First-principles data

With DFT (PBEsol), we obtain for Ca4NSbTe (Cmcm) a hole effective mass mh* harmonically averaged over directions of 0.251 m₀, a Voigt–Reuss–Hill shear modulus of 32.25 GPa, a Hill-averaged Young's modulus of 79.70 GPa, a ν (Hill average) of 0.236 and a longitudinal sound velocity vl (polycrystalline) of 4.843 km s⁻¹.
With DSH, we obtain for indium monoselenide (C2/m) (+0.75% biaxial strain in the (100) plane) a theoretical minimum vertical band gap of 2.369 eV. Experiment gives unstrained InSe (hexagonal layered) a smallest direct gap of 1.4 eV.
With PBEsol+DMFT, we obtain for RhPt2Zn (Cmmm) a maximum PM-phase persistent d-shell moment of 0.129 Bohr magnetons, a max. instantaneous d moment of 1.243 Bohr magnetons and a mass enhancement factor of 1.103.
With PBEsol+D3(BJ), we obtain for Sr3ZnN (Pm-3m) (remark: doubtful: it includes the strain energy of another functional's geometry) a formation energy from the elements of -0.37 eV atom⁻¹.
With DFT (r2SCAN), we obtain for ordered CuAlSe0.5S1.5 (C2) an effective mass of electrons of 0.25 m₀.
With DFT (PBEsol), we obtain for Ag2HgSiSTe3 (Cm) a volume of 28.1 A^3/atom.
With DFT (PBEsol), we obtain for scheelite-type lutetium orthovanadate a lowest optical-branch frequency at the BZ center (negative for an imaginary mode) of 111.2 cm⁻¹, an average high-frequency dielectric constant of 5.338, a static refractive index n(0) averaged over directions of 2.310 and a birefringence (ne − no) of -0.123.
Calculations on ordered Sc0.5Al0.5N (Pmmn) with DFT (PBEsol) yield a volume of 9.8 A^3/atom.
With PET-OMAD-S (machine-learned potential), we obtain for Cd4Al (Immm) a volume of 20.4 A^3/atom.
With DFT (PBEsol), we obtain for ZrTaVSi6 (P2) a volume of 14.3 A^3/atom.
Calculations on Ba2SrAg (P4mm) with HSEsol+SOC yield a N(E) within ~0.2 eV of EF of 0.858 states/eV per atom and a mean Fermi speed of 3.045 10⁵ m/s.
Calculations on AgGaSe2O8 (C2/m) with DFT (PBEsol) yield a lowest optical-branch frequency at the BZ center (negative for an imaginary mode) of 38.27 cm⁻¹.